Calculated properties

fluorite-type SrCl₂ in Fm-3m, #225 by PET-OMAD-S+D3(BJ) (machine-learned potential) => mean lattice thermal conductivity at 300 K 3.421 W/(m K), mean lattice thermal conductivity at 300 K with a single isotope of each element 3.452 W/(m K) [measured: thermal conductivity 2.2074 W/(m K) (ceramic, 299.01 K, hot pressed with 3 vol% TiO2, corrected for TiO2 and radiation, radial heat flow)]
2H-LiNbS2 in P63/mmc by PET-OMat-S (machine-learned potential) => mean lattice thermal conductivity at 300 K 12.08 W/(m K), lattice thermal conductivity across the c axis at 300 K 16.82 W/(m K), lattice thermal conductivity along the c axis at 300 K 2.581 W/(m K), mean lattice thermal conductivity at 300 K with a single isotope of each element 12.20 W/(m K)
antifluorite Li₂Se by PBEsol => mean lattice thermal conductivity at 300 K 11.28 W/(m K), mean lattice thermal conductivity at 300 K with a single isotope of each element 12.38 W/(m K)
rhombohedral LaOF by PET-MAD-S 1.6 (machine-learned potential) => mean lattice thermal conductivity at 300 K 7.005 W/(m K), lattice thermal conductivity across the c axis at 300 K 7.974 W/(m K), lattice thermal conductivity along the c axis at 300 K 5.069 W/(m K), mean lattice thermal conductivity at 300 K with a single isotope of each element 7.006 W/(m K)
sphalerite-type CdSe, +2.4% equibiaxial strain in (111) by PET-MAD-S 1.6+D3(BJ) (machine-learned potential) => mean lattice thermal conductivity at 300 K 9.400 W/(m K), lattice thermal conductivity across the c axis at 300 K 9.585 W/(m K), lattice thermal conductivity along the c axis at 300 K 9.029 W/(m K), mean lattice thermal conductivity at 300 K with a single isotope of each element 9.670 W/(m K) [measured: unstrained CdSe (P63mc): thermal conductivity 0.063 W/(cm K) (300 K); unstrained CdSe (hexagonal, point group 6mm, P63mc): thermal conductivity 6.2 W/(m K) (single crystal, in the basal plane, 293 K), thermal conductivity 6.9 W/(m K) (single crystal, along c, 293 K)]
NaCl-type SrSe by PBEsol => mean lattice thermal conductivity at 300 K 15.00 W/(m K), mean lattice thermal conductivity at 300 K with a single isotope of each element 15.99 W/(m K)
Al2 In1 P3 in I-4m2, #119 by PET-MAD-S 1.6 (machine-learned potential) => mean lattice thermal conductivity at 300 K 32.21 W/(m K), lattice thermal conductivity across the c axis at 300 K 37.96 W/(m K), mean lattice thermal conductivity at 300 K with a single isotope of each element 32.27 W/(m K)
zincblende InP in F-43m, #216, under 1.5 GPa by PET-MAD-S 1.6+D3(BJ) (machine-learned potential) => mean lattice thermal conductivity at 300 K 66.58 W/(m K), mean lattice thermal conductivity at 300 K with a single isotope of each element 67.29 W/(m K) [measured: InP (F-43m): thermal conductivity 0.68 W/(cm K) (300 K, n-type)]
Ga1 In1 N4 Sc2 in R-3m, #166 by PET-OMAD-S (machine-learned potential) => mean lattice thermal conductivity at 300 K 7.117 W/(m K), lattice thermal conductivity across the c axis at 300 K 8.400 W/(m K), lattice thermal conductivity along the c axis at 300 K 4.553 W/(m K), mean lattice thermal conductivity at 300 K with a single isotope of each element 7.136 W/(m K)
zincblende GaAs, under 1 GPa by PBEsol => mean lattice thermal conductivity at 300 K 39.60 W/(m K), mean lattice thermal conductivity at 300 K with a single isotope of each element 40.46 W/(m K) [measured: GaAs (F-43m) at ambient pressure: thermal conductivity 0.46 W/(cm K) (high resistivity)]
rock-salt BaSe in Fm-3m, at 4 GPa by PET-OMAD-S (machine-learned potential) => mean lattice thermal conductivity at 300 K 10.89 W/(m K), mean lattice thermal conductivity at 300 K with a single isotope of each element 11.10 W/(m K)
zincblende MgSe by PBEsol => mean lattice thermal conductivity at 300 K 18.54 W/(m K), mean lattice thermal conductivity at 300 K with a single isotope of each element 19.83 W/(m K)